First-principles data

1. bare RuAl(110) surface, Al atom (in AlCl2; bonded to 2 Cl, and to 2 Ru of the surface) of reacted AlCl3 (split into AlCl2 (on Ru) and Cl (on Al and Ru)), coverage 1.00 per nm²: r2SCAN ΔSCF on r2SCAN+rVV10 geometries (remark: its lab check passed, but had no case like this; its calibration, in a metal, may not carry over; other products may be lower) aluminum 2p3/2 electron binding energy below the Fermi level after calibration against a single experimental peak 73.34 eV
2. HF adsorbed on Co/Si-terminated CoSi(100): r2SCAN+rVV10//rev-vdW-DF2 (remark: the same calculation in rev-vdW-DF2 missed its lab check on binding energies; the slab's lower magnetic state isn't used) Gibbs adsorption energy within the harmonic approximation at 200 °C and 10 Pa 0.56 eV, Gibbs adsorption energy within the harmonic approximation at 300 °C and 10 Pa 0.75 eV, Gibbs adsorption energy within the harmonic approximation at 400 °C and 10 Pa 0.94 eV
3. an adlayer of OH on Al/Ni-terminated NiAl(110), 0.94 nm² cell: rev-vdW-DF2 (remark: lies above a mixture of thinner and denser layers in rev-vdW-DF2) work function for an areal density of 4.3 adsorbates per nm² 3.55 eV, average Bader charge per adsorbate at a coverage of 4.3 nm⁻² -0.90 e, work function for an areal density of 6.4 adsorbates per nm² 3.66 eV, average Bader charge per adsorbate at a coverage of 6.4 nm⁻² -0.85 e, work function for an areal density of 8.5 adsorbates per nm² 4.20 eV, average Bader charge per adsorbate at a coverage of 8.5 nm⁻² -0.83 e
4. low-density amorphous form of SiO<sub>2</sub>, one CO2 molecule, at one cell's lowest site, centred 3.04 Å from the nearest atom of the undisturbed glass, closest contact O to O 2.95 Å: rev-vdW-DF2 on r2SCAN+rVV10 geometries (remark: not checked against measurements; the glass is a bond-switching model) solution energy (relative to the free gas, negative if bound) -0.35 eV
5. the reaction Rh(acac)(cod)* → Rh(acac)* + cod* on Rh(111) precovered with 2.5 CH3 per nm², 1.57 nm² cell, acac: acetylacetonate, cod: 1,5-cyclooctadiene: RPBE//rev-vdW-DF2 (remark: the layer rearranges into a higher form than its reference, and a lower one may exist; the search may have missed a lower arrangement of the layer; DFT didn't follow the whole path; the reactant is unbound in this method, so this means little) activation energy from the adsorbed reactant 1.94 eV
6. isolated neutral Na–Cs atom pair, lowest electronic state found, the interaction energy over the bare nuclei's repulsion: scalar-relativistic r2SCAN (remark: not checked against measurements) screening function of the repulsive pair potential at 0.2 Å 0.243, screening function of the repulsive pair potential at 0.25 Å 0.187, screening function of the repulsive pair potential at 0.3 Å 0.149, screening function of the repulsive pair potential at 0.4 Å 0.0983, screening function of the repulsive pair potential at 0.45 Å 0.0800, screening function of the repulsive pair potential at 0.5 Å 0.0660
7. ZrO<sub>2</sub>:Ga (Pca2₁, 6.25% cation-site substitution, 1.56% of O sites vacant for charge balance), (111) film at -1% biaxial strain, one quasi-random Zr30Ga2O63 cell: r²SCAN (remark: not checked against measurements; the polar phase is strongly distorted) mean static k value at fixed strain 31.8, out-of-plane static relative permittivity of the film, strain-clamped 30.3, ε<sub>∞</sub> (mean) 4.94, static dielectric constant for E ∥ a (long axis), clamped cell 20.6, ε<sub>b</sub> at fixed strain (static) 31.8, clamped static relative permittivity along the polar axis c 43.0
8. Cu (111), bare, reaction C4H10O3P* → C4H9* + HO3P* at a full inhibitor layer of butylphosphonic acid (bound by BuPO3H2 → PC4H10O3* + ½ H2; 5.4 per nm²), 1.48 nm² cell: r2SCAN+rVV10 (remark: this method missed its lab check on layers' densities and losses; a higher saddle may lie on the way; a surface atom is also pulled from its site; other bonds change too) activation energy E<sub>a</sub> 2.98 eV
9. interstitial H in non-crystalline In<sub>2</sub>O<sub>3</sub>, charge -1, as a hydroxyl whose O is bonded to In at 2.15 Å, In at 2.22 Å, In at 2.44 Å, with the next O 2.22 Å from H: r²SCAN (remark: a learned potential made the glass; this method's wavenumbers just missed their lab check) harmonic O–H bond-stretching wavenumber 3700 cm⁻¹, O–H distance 0.967 Å, Bader charge of the hydrogen atom 0.56 e
10. the reaction Ru(cyclo[C(CH(CH3)2)CHCHC(CH2)CHCH])* → Ru* + cyclo[C(CH(CH3)2)CHCHC(CH2)CHCH]* on Ru(0001): RPBE//rev-vdW-DF2 activation energy from the adsorbed reactant 0.37 eV
11. niobium subnitride [P-31m, #162], H interstitial (H<sub>i</sub>), another low site, H next to 6 Nb and 2 N, 2.17 Å from the nearest ideal Nb site: PBEsol on rescaled r2SCAN geometries (remark: not checked against measurements) energy above the r2SCAN ground-state configuration (H coordinated by 6 Nb and 2 N, ZPE not included) 0.04 eV
12. gallium(III) nitride [P6<sub>3</sub>mc, #186], periodically ordered alloy containing 1 In_Ga per 4 Ga lattice sites, wurtzite structure, neutral Ga3InN4 cell of symmetry P3m1, In fills whole (0001) planes, in tension along [0001], other stresses relaxed: r²SCAN ε<sub>trans</sub> (⊥ load, ⊥ [2-1-10]) at ε<sub>axial</sub> = +1% -0.2 %, ε<sub>trans</sub> (⊥ load, ⊥ [2-1-10]) at ε<sub>axial</sub> = +2.5% -0.5 %, ε<sub>trans</sub> (⊥ load, ⊥ [2-1-10]) at ε<sub>axial</sub> = +5% -0.9 %, ε<sub>trans</sub> (⊥ load, ⊥ [2-1-10]) at ε<sub>axial</sub> = +7.5% -1.2 %, ε<sub>trans</sub> (⊥ load, ⊥ [2-1-10]) at ε<sub>axial</sub> = +10% -1.5 %, ε<sub>trans</sub> (⊥ load, ⊥ [2-1-10]) at ε<sub>axial</sub> = +12.5% -1.6 %
13. the reaction Ta(NH3)F2* → TaF2* + NH3* on N-terminated ε-TaN(10-11): harmonic transition-state theory on rev-vdW-DF2 (remark: this method missed its lab check on barriers; the barrier may be too low, as DFT didn't follow the whole path) log₁₀ of the forward rate constant k<sub>f</sub> (s⁻¹) at 200 °C 8.4, log₁₀ of the forward rate constant k<sub>f</sub> (s⁻¹) at 300 °C 9.1, log₁₀ of the forward rate constant k<sub>f</sub> (s⁻¹) at 400 °C 9.6, log10 of the reverse rate constant in s⁻¹ at 300 °C, per site at unit coverages 4.8
14. ZnInGaO4 [R3m], Er on In's site, ordered model, neutral, averaged over directions: PBEsol (partly with r2SCAN force constants) + T-matrix and Boltzmann transport (remark: the same calculation in r2SCAN missed its lab check; the real, disordered material conducts heat much less well) defect concentration giving Δκ<sub>L</sub>/κ<sub>L</sub>,0 = −10% at 300 K 1.1e+20 cm^-3
15. monoclinic (P21/c) ZrO2 with Te on 3.12% of the cation sites, stress-free, one quasi-random Zr31TeO64 cell: LDA (remark: not checked against measurements) pseudocubic lattice parameter, shortest axis 5.097 Å, length of the middle pseudocubic axis 5.182 Å, largest of the three pseudocubic cell lengths 5.258 Å
16. CsCl-type LuPd [Pm-3m, #221], (111) top surface, current in that plane and perpendicular to [10-1], single crystal with fully diffuse surfaces: r2SCAN + a Boltzmann size-effect model (remark: not checked against measurements; its bulk resistivity comes from a calculation that missed its lab check) thin-film resistivity at 295 K and 5 nm thickness 17.8 micro-ohm cm, thin-film resistivity at 295 K and 10 nm thickness 12.7 micro-ohm cm, thin-film resistivity at 295 K and 20 nm thickness 10.1 micro-ohm cm
17. silicon (100) surface (2×1) whose dimers each carry one hydrogen atom and one OH group, with all the groups on the same side of the row, O atom (in a molecule with no bond to the surface; bonded to H and C; donating an H bond to O) of intact adsorbed HCOOH, coverage 0.85 per nm²: r2SCAN+rVV10 (remark: at best metastable, as a reacted form is lower) oxygen–hydrogen bond length 1.00 Å, oxygen–carbon bond length 1.31 Å, r(H···O) as hydrogen-bond donor 1.63 Å, height z (z = 0 at the top heavy atom of the adsorbate-free surface) 1.6 Å
18. zirconium oxide [P4<sub>2</sub>/nmc, #137], substitutional Sn impurity at the Zr site (Sn<sub>Zr</sub>): r²SCAN (remark: this charge state isn't settled) shortest Sn–O separation, defect charge +2 2.01 Å, displacement of Sn from the lattice site in charge state +2 0.08 Å
19. W_Al defect 5.5 Å beneath the Al-terminated (110) surface of γ-TiAl, indices of the four-atom cell: r2SCAN+rVV10 on rescaled rev-vdW-DF2 geometries (remark: the same calculation in rev-vdW-DF2 missed its lab check on pure metals; the slab may have a lower magnetic state) ΔE<sub>sub</sub> (W from W(s), Al to Al(s)) 1.10 eV
20. SiClOH* → OH* + SiCl* on hex. MoSi<sub>2</sub>(10-11) (Si-term.): harmonic transition-state theory on optB88-vdW//rev-vdW-DF2 (remark: the same calculation in rev-vdW-DF2 missed its lab check on barriers) log₁₀ of the forward rate constant k<sub>f</sub> (s⁻¹) at 200 °C 10.5, log₁₀ of the forward rate constant k<sub>f</sub> (s⁻¹) at 300 °C 10.9, log₁₀ of the forward rate constant k<sub>f</sub> (s⁻¹) at 400 °C 11.2, log10 of the reverse rate constant in s⁻¹ at 300 °C, per site at unit coverages 8.5
21. amorphous In-Ga-Zn-O (In:Ga:Zn = 2:1:1), In atom (neighbours O at 1.97, 2.04, 2.07 and 2.23 Å; nearest metal In at 3.16 Å; 2.47 Å from the defect) at an O vacancy (charge +2; the missing O was bonded to 2 In and 1 Zn; nearest metals In at 2.5 Å, In at 2.5 Å, Zn at 2.6 Å, Ga at 2.7 Å and Ga at 3.4 Å): LAK ΔSCF on r2SCAN geometries (remark: not checked against measurements; a learned potential made the glass; without the cell's charged background, about 0.2 eV higher per unit of positive charge) ΔE<sub>B</sub>(In 3d) with respect to the pristine-film In average 0.47 eV
22. isolated neutral Sr–Mo atom pair, lowest electronic state found, classical scattering by the repulsive part of the potential, Mo striking Sr at rest, by laboratory energy: scalar-relativistic r2SCAN (remark: not checked against measurements) nuclear stopping cross-section S<sub>n</sub>(E) at E = 210 eV 502 eV Å², nuclear stopping cross-section S<sub>n</sub>(E) at E = 629 eV 962 eV Å², nuclear stopping cross-section S<sub>n</sub>(E) at E = 2095 eV 1750 eV Å², nuclear stopping cross-section S<sub>n</sub>(E) at E = 6285 eV 2720 eV Å²
23. the gas-phase ligand exchange MoH2Cp2 + AlH3 → MoH3Cp + AlH2Cp: ωB97X-D3(BJ) relative entropy ΔS of the singlet TS in step 2 of 2 at 298 K and 1 bar (separated reactants as zero) -159.4 J/(mol K), zero-point vibrational energy (ZPVE) of the transition state relative to the separated reactants for singlet step 2 of 2 10.5 kJ/mol
24. amorphous Ga2O3, O atom (bonded to 3 Ga; 3.84 Å from the defect) at an O vacancy (charge 0; the missing O was bonded to 3 Ga; nearest metals Ga at 1.5 Å, Ga at 1.6 Å, Ga at 2.5 Å, Ga at 3.3 Å and Ga at 3.3 Å): HSE06 on r2SCAN geometries (remark: such values missed their lab check; a learned potential made the glass) C_Q(¹⁷O) 6.25 MHz